First-principles data

When the gas-phase reaction VBr4 + H2O → VBr3(OH) + HBr is calculated with PBE0-D3(BJ) (remark: not checked against measurements; the barrier from the reactants' complex may be much higher), the Δ‡H (one step, 298 K, from separated reactants) is 38.0 kJ/mol and the entropy change from separated reactants to the transition state of one step (298 K, 1 bar) is -135 J/(mol K).

We ran TASK on an O vacancy near the interface of amorphous Al2O3 on amorphous InGa3Zn2O8 (5.2 Å into the amorphous Al2O3 from interface 1) (remark: one site in one model; one charge is only metastable; the same calculation in HSE06 missed its lab check) and found that its (+1/0) charge transition level above the VBM of amorphous InGa$_{3}$Zn$_{2}$O$_{8}$ is 3.14 eV.

We ran r²SCAN + a Boltzmann size-effect model on W$_{2}$CoB$_{2}$ [Immm] (single-crystalline, (100) top surface, in-plane current with I ⟂ [010], specularity parameter p = 0 at all surfaces) (remark: not checked against measurements; its bulk resistivity comes from a calculation that missed its lab check) and found that its 295 K resistivity of a 5 nm-thick film is 40.1 micro-ohm cm, its 295 K resistivity of a 10 nm-thick film is 32.3 micro-ohm cm and its 295 K resistivity of a 20 nm-thick film is 28.3 micro-ohm cm.

When antipolar Pbca-HfO$_{2}$ with 12.5% Ce on the cation sublattice and sequential dopant filling of adjacent (010) cation planes (indexed in the polar cell) (Hf$_{28}$Ce$_{4}$O$_{64}$ supercell, cell shape and volume relaxed to zero stress) is calculated with LDA, the pseudocubic lattice parameter, shortest axis is 5.016 Å, the intermediate-length cell edge in the pseudocubic setting is 5.056 Å and the long-axis lattice parameter of the pseudocubic cell is 5.207 Å.

When the Mg$_{Ga}$–V$_{Ga}$ pair in GaN (charge -1, spin 3/2, about C1 symmetry, nucleus: Ga with 4 N at 1.93 to 1.95 Å, 5.15 Å from the atom with the most spin) is calculated with DD-PBE0 on HSE06 geometries, the spin-up minus spin-down electron count in the atom's Voronoi cell is -0.002 electrons.

We ran PBEsol + Boltzmann transport with a constant mean free path on NiPd$_{2}$Te$_{2}$ [Ibam] (r2SCAN-optimized geometry with lattice parameters c < a < b) (remark: the same calculation in r2SCAN missed its lab check; the mean Hall coefficient's sign depends on the scattering that is assumed) and found that its ordinary R$_{H}$ at 295 K (H ∥ a, low-field limit, negative if electron-like) is 3.40 ×10⁻¹⁰ m³/C, its ordinary low-field Hall coefficient R$_{H}$ for B ∥ b at 295 K (negative for electrons) is -2.96 ×10⁻¹⁰ m³/C, its weak-field ordinary Hall constant at 295 K for a c-axis field (positive if hole-like) is -2.17 ×10⁻¹⁰ m³/C and its 295 K ordinary Hall coeff. (low field, avg. over directions, − for electrons, + for holes) is -0.577 ×10⁻¹⁰ m³/C.

When AlMe2(OiPr) adsorbed on bare NiAl(110) (coverage 1.08 per nm², intact) is calculated with r²SCAN+rVV10, the deformation energy of the surface is 0.13 eV, the ΔE$_{def}$ of the adsorbate is 1.16 eV, the interaction term of the adsorption energy, with adsorbate and surface in their deformed geometries is -3.35 eV and the non-local van der Waals contribution to the adsorption energy is -0.56 eV.

When the gas-phase dissociative electron attachment e⁻ + RhCp(CO) → RhCp⁻ + CO is calculated with B2GP-PLYP-D3(BJ)//ωB97X-D3(BJ) (remark: not checked against measurements; a ground state's spin is unsure), the 0 K thermochemical threshold energy is 1.66 eV.

We ran r2SCAN on Zr on Mg's site in MgO [Fm-3m] (in its lowest form at each charge) (remark: not checked against measurements) and found that its trap level E$_{t}$ − E$_{v}$ (2+/+) is 4.18 eV, its pressure coefficient of ε(+2/+1) − E$_{V}$ is -6 meV/GPa and its pressure coefficient of E$_{C}$ − ε(+2/+1) is 67 meV/GPa.

When an O atom (of a hydroxyl; neighbours Zn at 2.04 Å (which has 4 O), Zn at 2.18 Å (4 O), In at 2.18 Å (6 O); H at 0.989 Å; 0.99 Å from the defect) at interstitial H (charge -1; as a hydroxyl; nearest metals In at 2.5 Å, Zn at 2.5 Å, In at 2.6 Å, In at 2.6 Å and Zn at 2.7 Å) in amorphous oxide with a metal composition of In:Ga:Zn = 2:1:1 is calculated with HSE06 on r²SCAN geometries (remark: such values missed their lab check; a learned potential made the glass; metals trap two of the electrons, and in HSE06 such forms are almost never as stable as charge +1), the ¹⁷O NMR quadrupolar coupling parameter C_Q is -4.63 MHz and the quadrupole asymmetry parameter η is 0.79.

When the post-reaction complex of the ligand exchange IrF$_{6}$ + Al(CH$_{3}$)$_{3}$ → Ir(CH$_{3}$)F$_{5}$ + Al(CH$_{3}$)$_{2}$F in the gas phase (spin-3/2 state) is calculated with ωB97X-D3(BJ), the N$_{α}$ − N$_{β}$ on the first reactant fragment is 2.03.

We ran LDA on a parallel heterobilayer of SnS$_{2}$ on HfS$_{2}$ with AbC AbC stacking (bottom-up stacking notation, uppercase anions, strained into a commensurate 1×1 cell) (remark: not checked against measurements) and found that its d$_{int}$ (distance between the layers' facing atomic planes) is 2.796 Å, its change in electrostatic potential from the bottom vacuum to the top vacuum is -53.8 mV, its wavenumber of the rigid-layer shear mode is 19.3 cm⁻¹ and its wavenumber of the rigid-layer breathing mode is 35.1 cm⁻¹.

When the gas-phase dissociation RuCpCl(CO)⁺ → RuCpCl⁺ + CO is calculated with ωB97M-V//ωB97X-D3(BJ) (remark: not checked against measurements), the ΔE of dissociation at 0 K is 1.27 eV.

We ran rev-vdW-DF2 on bilayer MoSe$_{2}$ (0° twist, sliding from AbA BcB to AbA CaC) (strain: -2% biaxial, stacking order: bottom → top, anions: uppercase) (remark: not checked against measurements) and found that its fixed lattice constant (a = (1 + ε)a$_{monolayer}$ at the applied strain ε) is 3.228 Å, its change in the vacuum-to-vacuum electric potential difference, top minus bottom is 93.2 mV, its switchable 2D polarization (half the absolute change in out-of-plane dipole moment per unit area) is 0.412 pC/m, its monolayer 2D elastic constant C11 is 134.7 N/m and its monolayer 2D elastic constant C12 is 28.0 N/m.

When bis(tert-butylimido)bis(dimethylamido)molybdenum adsorbed on a full inhibitor layer of bis(dimethylamino)dimethylsilane (bound by SiMe2(NMe2)2 → SiC4H12N* + C2H6N*; 1.1 per nm²), less one molecule per cell, on clean TiN (100) facet (1.78 nm² periodic slab model) is calculated with r²SCAN+rVV10, the closest N···Ti contact, N of the molecule to Ti of the surface is 1.93 Å, the height of the precursor Mo atom above the topmost heavy atom of the undisturbed layer is -0.7 Å and the net Bader charge on the adsorbed molecule is -1.19 e.

When Ti(CH2)Cl3 adsorbed on Al-terminated Al3Ti(110) is calculated with rev-vdW-DF2 (remark: this method missed its lab check; some starts fell apart, so it may be short-lived), the ΔE$_{f}$ [Ti(s), CH$_{4}$(g), HCl(g), H$_{2}$(g) reference] is -4.58 eV.